First-principles data

Cu2YbSr2O4Cl2 (#139) by DFT-r2SCAN -> calculated Eg 0.00 eV
CuPd6Co (#123) by DFT-HSE06 -> calculated Eg 0.00 eV
PtSrO3 (#62) by DFT-HSE06 -> calculated Eg 1.73 eV
Al5Sr4Ge6 (#36) by DFT-r2SCAN -> calculated Eg 0.00 eV
TlRbPSe4 (#11) by r2SCAN+rVV10 -> calculated Eg 0.00 eV
AuCo6Y12 (#204) by DFT-r2SCAN -> calculated Eg 0.00 eV
NbIr (P4/mmm) by DFT-r2SCAN -> calculated Eg 0.00 eV [measured: NbIr (phase not stated): band gap 0 eV (a metal, no gap)]
NaCa2InF8 (Pmmm) by DFT-HSE06 -> calculated Eg 6.17 eV
Sr2CuAgP2 (P-6m2) by DFT-r2SCAN -> calculated Eg 0.25 eV
Al2AgKBr8 (#147) by DFT-HSE06 -> calculated Eg 4.43 eV
Co3Na5F12 (#189) by DFT-HSE06 -> calculated Eg 0.00 eV
C20H14S2 (#14) by r2SCAN+rVV10 -> calculated Eg 1.18 eV
K4NiAs2 (R-3m) by DFT-HSE06 -> calculated Eg 1.66 eV
K2PtN4O8Cl2 (#14) by DFT-HSE06 -> calculated Eg 3.31 eV
AgYCaSe3 (#12) by DFT-HSE06 -> calculated Eg 1.40 eV
Li3AuO2 (P42/mnm) by DFT-HSE06 -> calculated Eg 3.78 eV